Simulation summary

According to DFT (PBEsol), a neutral vanadium vacancy defect (Va_V) (site 1 of 4) in ZrTa3V8 [P3m1, trigonal] (calculated in a cell of 36 atoms) has a density of states within about 0.4 eV of the Fermi level of 1.178 states/eV per atom.
According to mBEEF, Ag2CuSnSe4 [I-42m, tetragonal] has a density of states within about 0.4 eV of the Fermi level of 0.511 states/eV per atom.
According to r2SCAN meta-GGA, ZrTi2V6Mn3 [Immm, orthorhombic] has a density of states within about 0.4 eV of the Fermi level of 0.984 states/eV per atom, a shear modulus (Hill average) of 45.78 GPa, a Young's modulus (Hill average) of 126.7 GPa, an energy of mixing from TiV2Mn and ZrV2Mn in the Immm structure of 3.770 meV/atom, a Poisson's ratio (Hill average) of 0.383 and a longitudinal speed of sound in a polycrystal of 6.032 km/s.
According to DFT-LDA, a Si dopant on an Al site (Si_Al) in Sc4AlN3 [P63/mmc, hexagonal] (16.7% Si substitution) has a density of states within about 0.4 eV of the Fermi level of 0.268 states/eV per atom.
According to HISS, a neutral Ge vacancy defect (Vac_Ge) in a sheet of NbGeTe4 (calculated in a cell of 36 atoms) has a density of states within about 0.4 eV of the Fermi level of 0.253 states/eV per atom.
According to HSE06 hybrid DFT, a Ni dopant on a Cu site (Ni_Cu) (site 3 of 3) in Mg3IrCu2 [P-3m1, trigonal] (site fraction 1/12) has a density of states within about 0.4 eV of the Fermi level of 0.289 states/eV per atom.
At the optB88-vdW level, Bi substituting for Te in 1T-NbTe2 [P-3m1] (5.56% Bi) (remark: doubtful: the cells may differ in a second way, such as a distortion that only some of them made, so their differences needn't come from the stated change) shows a density of states within about 0.4 eV of the Fermi level of 0.502 states/eV per atom.
According to HSE06 hybrid DFT, TiPtCuAl [F-43m, cubic] has a density of states within about 0.4 eV of the Fermi level of 0.247 states/eV per atom.
At the r2SCAN meta-GGA level, a Bi dopant on a Ni site (Bi_Ni) in B2 NiAl (site fraction 1/16) shows a density of states within about 0.4 eV of the Fermi level of 0.362 states/eV per atom.
At the DFT (PBEsol) level, a Mg dopant on an In site (Mg_In) in Yb2Pd2In [P4/mbm, tetragonal] (site fraction 1/6) (remark: doubtful) shows a density of states within about 0.4 eV of the Fermi level of 0.362 states/eV per atom.
At the vdW-DF-C09 level, Nb2CrRu3 [R-3m, rhombohedral] shows a density of states within about 0.4 eV of the Fermi level of 1.048 states/eV per atom.
At the optB88-vdW level, Pd2B [Pnnm, orthorhombic] shows a density of states within about 0.4 eV of the Fermi level of 0.266 states/eV per atom.
At the DFT-LDA level, a Ge dopant on a Si site (Ge_Si) (site 7 of 10) in Sn2Si5 [P1, triclinic] (site fraction 1/20) shows a density of states within about 0.4 eV of the Fermi level of 0.111 states/eV per atom.
At the SG4 level, Ca2Ir2GaAl [C2/c] shows a density of states within about 0.4 eV of the Fermi level of 0.408 states/eV per atom.
At the r2SCAN+SOC level, Nb3Pd [Pm-3n, cubic] shows a density of states within about 0.4 eV of the Fermi level of 1.064 states/eV per atom.
At the HSE06 hybrid DFT level, a neutral In self-interstitial (In_i) in Hf2InN [P63/mmc, hexagonal] (calculated in a cell of 32 atoms) shows a density of states within about 0.4 eV of the Fermi level of 0.281 states/eV per atom.
According to r2SCAN+rVV10, a neutral N vacancy in Ti6NO [R-3] (32-atom cell) has a density of states within about 0.4 eV of the Fermi level of 0.660 states/eV per atom.
At the DFT (PBEsol) level, ZrCu7Al5 [Cm, monoclinic] shows a density of states within about 0.4 eV of the Fermi level of 0.298 states/eV per atom.
At the HSE06 hybrid DFT level, Cd substituting for Al (3-fold site) in Ga2AlN2As [P3m1] (1 in 6) shows a density of states within about 0.4 eV of the Fermi level of 0.060 states/eV per atom.
According to rMS-RPBEl, Np2O2IBr [Imma] (remark: doubtful) has a density of states within about 0.4 eV of the Fermi level of 1.617 states/eV per atom and a spin polarisation near the Fermi level of 100 %.
According to r2SCAN meta-GGA, Pb substituting for Si in CsCl-type RuSi [Pm-3m] (1 in 16) has a density of states within about 0.4 eV of the Fermi level of 0.175 states/eV per atom.
At the SOGGA level, a neutral C interstitial (C_i) in ordered ScSe0.5S0.5 [R3m, rhombohedral] (calculated in a cell of 52 atoms) (remark: doubtful: the average over energy may be far from the value at the Fermi level itself, and can even change the other way) shows a density of states within about 0.4 eV of the Fermi level of 0.333 states/eV per atom.
According to LDA+SOC, a Zr dopant on a U site (Zr_U) in UReB3 [P63/mmc, hexagonal] (site fraction 1/6) has a density of states within about 0.4 eV of the Fermi level of 0.542 states/eV per atom.
According to vdW-DF-cx, neutral antisite Sn on the Mg sublattice (Sn_Mg) (8-fold site) in Mg6CoSn2 [P-62m, hexagonal] (calculated in a cell of 27 atoms) has a density of states within about 0.4 eV of the Fermi level of 0.444 states/eV per atom, a spin polarisation near the Fermi level of -1.95 %, a net spin moment of the cell of 0.312 μB and a largest spin moment on one atom of 0.164 μB.